Calculated properties

ordered Sr0.25Ca0.75FeSn3 (Pm-3n) by r²SCAN → magnetic moment 0.00 μB/atom
IrMoO6 (P21/c) by r²SCAN → magnetic moment 0.00 μB/atom
Nb3Mn2FeC (Fd-3m) by r²SCAN → magnetic moment 0.84 μB/atom
Mn3Co4Pt (Amm2) by r²SCAN → magnetic moment 1.28 μB/atom
Ta3S2 (I4/mmm) by r²SCAN → magnetic moment 0.00 μB/atom
ZrV10O16 (C222) by r2SCAN+U → magnetic moment 0.00 μB/atom
NbTeF2 (P4/mmm) by r2SCAN+rVV10 (remark: the magnetic order is undecided) → magnetic moment 0.21 μB/atom
MnBe2Sb (P4/nmm) by r2SCAN+rVV10 → magnetic moment 0.00 μB/atom
Ca11La3Sm2O14 (P4mm) by r2SCAN0 (remark: 4f moments left out) → magnetic moment 0.03 μB/atom
Y2MoN3 (Immm) by r²SCAN → magnetic moment 0.00 μB/atom
Co2Pd5Pt2Sn (Cmmm) by r²SCAN (remark: the magnetic order is undecided) → magnetic moment 0.00 μB/atom
HgMnF5 (C2/c) by r2SCAN+U+rVV10 → magnetic moment 0.00 μB/atom
ZnIn2SnO6 (P-3m1) by r2SCAN+rVV10 → magnetic moment 0.00 μB/atom
LiCr4Se5 (I4/m) by r2SCAN+rVV10 → magnetic moment 1.50 μB/atom
CdGa4O4 (P2_1/c) by r²SCAN → magnetic moment 0.00 μB/atom
YInHfTe5 (P3) by r2SCAN+rVV10 → magnetic moment 0.00 μB/atom